Simulation summary

H₆O₂ICl [No. 160]
functional: rVV10
average volume per atom: 14 Å^3/atom

Cu₂La₆SiGeSe₁₄ [No. 143]
functional: PET-MAD-S 1.6 (machine-learned potential)
bulk modulus K: 51 GPa

AgCs₂I [No. 160]
functional: WC
computed smallest valence-to-conduction band gap at the same k-point: 2.030 eV

Mg2Cu6C [Fm-3m]
functional: r2SCAN
electron-phonon coupling parameter: 0.679
mean free path of electrons at 300 K: 4.978 nm